[SevenNet-l3i5+D3(BJ) (machine-learned potential)] tetragonal BaMgAsF(100) surface [P4/nmm], film 13.1 angstroms in thickness: surface energy per unit area = 0.84 J m-2
[GGA-PBEsol] rhombohedral YInSe3(11-20) surface [R3c], film 10.6 angstroms in thickness: surface energy per unit area = 0.49 J m-2
[GGA-PBEsol] monoclinic MgCdSSe(010) surface [Pm], film 14.6 angstroms in thickness: surface energy per unit area = 0.46 J m-2
[HSE] trigonal PtNiAgAl3(11-20) surface [P3m1], film 7.2 angstroms in thickness (remark: doubtful: it includes the strain energy of another functional's geometry): surface energy per unit area = 1.30 J m-2
[SevenNet-0+D3(BJ) (machine-learned potential)] NiAs-type BaO(10-10) surface, film 13.0 angstroms in thickness: surface energy per unit area = 0.70 J m-2
[r²SCAN] hexagonal Pt3Al2(0001) surface [P63/mmc], film 13.0 angstroms in thickness: surface energy per unit area = 1.16 J m-2
[MACE-MPA-0 (machine-learned potential)] VRuIrGa [F-43m], (110) surface, 8.5 Å film: surface energy per unit area = 1.77 J m-2
[HSEsol] Cu2HgSiSeTe3 [Cm], (010) surface, 8.5 Å film (remark: doubtful: it includes the strain energy of another functional's geometry): surface energy per unit area = 0.45 J m-2
[HSEsol] Y8FeGa2 [C2/m], (110) surface, 14.3 Å film (remark: doubtful: it includes the strain energy of another functional's geometry): surface energy per unit area = 1.14 J m-2
[GGA-PBEsol] Sr3MgIn [Cmcm], (001) surface, 8.7 Å film: surface energy per unit area = 0.54 J m-2
[LDA] monoclinic In3Ga2As4Sb(010) surface [Cm], film 4.2 angstroms in thickness (remark: doubtful: it includes the strain energy of another functional's geometry): surface energy per unit area = 0.56 J m-2
[GGA-PBEsol] Rb2HOBr [P21/m], (010) surface, 8.8 Å film: surface energy per unit area = 0.22 J m-2
[TM] ZrTi2Pt3Si3 [P3m1], (11-20) surface, 8.4 Å film (remark: doubtful: it includes the strain energy of another functional's geometry): surface energy per unit area = 2.33 J m-2
[GGA-PBEsol] hexagonal FeCo4Pt(10-10) surface [P6/mmm], film 10.4 angstroms in thickness: surface energy per unit area = 2.58 J m-2
[r²SCAN] TaNb5W2 [I4/mmm], (100) surface, 11.4 Å film: surface energy per unit area = 2.54 J m-2
[r2SCAN+D3(BJ)-ATM] MgZrPd2 [Fm-3m], (110) surface, 4.6 Å film: surface energy per unit area = 1.58 J m-2